Calculations on a pair made of carbon at an interstitial site and a substitutional boron impurity in diamond cubic silicon (Fd-3m) (net charge -1 e) with r2SCAN meta-GGA (remark: such values missed their lab check; one k-point can split like atoms by about 0.3 eV; the frozen core may make Si's shifts 10 to 20% too large) yield an initial-state Si 2p core-level binding-energy shift relative to the perfect crystal, averaged over 2 atoms 2.2 Å from the defect center of -0.12 eV, a Si 2p binding energy shift relative to defect-free bulk in the initial-state approximation (single atom 2.4 Å from the defect centre) of -0.51 eV, a Si 2p binding energy shift relative to defect-free bulk in the initial-state approximation (single atom 2.5 Å from the defect centre) of -0.55 eV, a Si 2p binding energy shift relative to defect-free bulk in the initial-state approximation (single atom 3.6 Å from the defect centre) of -0.11 eV, a Si 2p binding energy shift relative to defect-free bulk in the initial-state approximation (single atom 3.7 Å from the defect centre) of -0.11 eV and an initial-state Si 2p core-level binding-energy shift relative to the perfect crystal, averaged over 4 atoms 3.8 Å from the defect center of -0.41 eV.